First-principles data

A C atom (bonded to H and C, and to Ti of the surface; one of 2 alike) of intact adsorbed C2H2 on pristine TiN (100) facet (coverage 0.86 per nm²) was studied in r²SCAN ΔSCF on r²SCAN+rVV10 geometries (remark: not checked against measurements), where its vacuum-referenced C 1s binding-energy shift ΔEb (adsorbate-free work function φ added) from C attached to H and C in gaseous C2H2 equals -6.29 eV, its initial-state part of the C 1s shift (relative to C bonded to H and C in gaseous C2H2, after adding the adsorbate-free surface's work function) equals -2.22 eV and its final-state (screening) part of the C 1s shift (relative to C bonded to H and C in gaseous C2H2, after adding the adsorbate-free surface's work function) equals -4.07 eV.

A C atom (bonded to 2 H, C and S) of intact adsorbed EtSH on clean (0001) surface of hexagonal La2O3 (coverage 0.83 per nm²) was studied in HSE06 ΔSCF on r²SCAN+rVV10 geometries (remark: not checked against measurements; at best metastable, as a reacted form is lower; a little less sure, as it converged slowly), where its core-level C 1s binding-energy shift relative to C bonded to 2 H, C and S in gaseous EtSH equals -0.84 eV.